{"compound": "RuSi", "space_group": "Pm-3m", "system": "free-standing 1.77 nm thick (111) film, 21 atomic layers, both faces Si-terminated, 300 K, current along [1-21]", "method": "PBEsol on rescaled r2SCAN geometries", "remark": "not checked against measurements", "ballistic conductance per width (Fermi level shifted by -0.2 eV) [G₀/nm]": 10.8}
{"compound": "Al₃Zr (zirconium trialuminide)", "space_group": "I4/mmm, No. 139", "system": "freestanding 1.94 nm thick membrane with (001) surface orientation, made, D0₂₃, 13 layers, double-sided Al termination with the cleavage plane 2.14 Å above the next Al/Zr layer, 300 K, conduction along [010]", "method": "PBEsol + non-self-consistent spin-orbit coupling on rescaled r2SCAN geometries", "remark": "not checked against measurements", "ballistic conductance per width (Fermi level shifted by -0.2 eV) [G₀/nm]": 9.83, "ballistic conductance per width (Fermi level shifted by -0.1 eV) [G₀/nm]": 11.4, "ballistic conductance per width (Fermi level shifted by +0.1 eV) [G₀/nm]": 13.4, "ballistic conductance per width (Fermi level shifted by +0.2 eV) [G₀/nm]": 13.3}
{"compound": "TiSi2", "space_group": "Fddd", "system": "free-standing 2.98 nm thick (001) film, with a the shortest axis and c the longest, 14 atomic layers, with 5.1 H atoms/nm² adsorbed in an ordered layer on the top face, 300 K, current along [1-10]", "method": "PBEsol on rescaled r2SCAN geometries", "remark": "not checked against measurements", "ballistic conductance per width [G₀/nm]": 17.4, "ballistic conductance per cross-sectional area [×10¹⁵ S/m²]": 0.455, "ratio to the bulk's ballistic conductance per area": 0.728, "ratio to the bulk's conductivity (at the same constant relaxation time)": 0.535, "ratio to the clean film's ballistic conductance (along the same crystal direction)": 0.965}
{"compound": "AuAl₂ (purple gold)", "space_group": "Fm-3m, No. 225", "system": "freestanding 1.49 nm thick membrane with (110) surface orientation, made, 7-layer slab at 300 K, current in the [1-10] direction", "method": "PBEsol + non-self-consistent spin-orbit coupling on rescaled r2SCAN geometries", "remark": "not checked against measurements", "ballistic conductance per width (Fermi level shifted by -0.2 eV) [G₀/nm]": 11.7, "ballistic conductance per width (Fermi level shifted by -0.1 eV) [G₀/nm]": 11.9, "ballistic conductance per width (Fermi level shifted by +0.1 eV) [G₀/nm]": 11.6, "ballistic conductance per width (Fermi level shifted by +0.2 eV) [G₀/nm]": 11.0}